{"compound": "AlN", "system": "Tc_{Al} center, charge -1, spin 5/2, about C3v symmetry, nucleus: Al with 4 N at 1.85 to 1.90 Å, 3.07 Å from the atom with the most spin, mean of 3 alike", "method": "DD-PBE0 on HSE06 geometries", "remark": "the isotropic part lacks core polarization", "a_iso(²⁷Al) [MHz]": 2.44, "²⁷Al anisotropic hyperfine constant b (A∥ = a + 2b) [MHz]": 0.45}